DFT results

[GGA-PBEsol] Sc2Pt2Ga (space group Immm): bulk modulus = 141 GPa
[r2SCAN+rVV10] monoclinic Hf2CoNi6(001) surface (space group #12), 17.8 Å film (remark: doubtful: it includes the strain energy of another functional's geometry): surface energy = 2.71 J/m2
[r2SCAN+D3(BJ)] trigonal Ga3P2As (space group #156), In(Ga) defect (site 2 of 6), 1 in 24 (remark: doubtful: it includes the strain energy of another functional's geometry): substitution energy = 0.41 eV
[BEEF-vdW] Zr2ZnIn (space group I4/mmm) (remark: doubtful: it includes the strain energy of another functional's geometry): formation energy = -0.25 eV/atom